DFT results

orthorhombic ordered PbS<sub>0.5</sub>Se<sub>0.5</sub> [Amm2, No. 38]
functional: r²SCAN+rVV10
electron effective mass m*: 0.17 mₑ

NbAsP [Cm], at 8 GPa
functional: DFT-PBEsol
maximum first-shell Nb–neighbour separation r<sub>max</sub>: 3.241 Å
relative volume change: -4.707 %

LaScO3 [P3m1], at 3 GPa
functional: DFT-r2SCAN
relative volume change: -2.340 %

tetragonal NiSe (nickel(II) selenide) [P4<sub>2</sub>/mmc, No. 131], uniaxially strained by -1.5% along [001]
functional: DFT-PBEsol
average v<sub>F</sub>: 2.398 10⁵ m/s
strain energy: 0.849 meV atom⁻¹
applied uniaxial stress (σ > 0 for tension): -1.360 GPa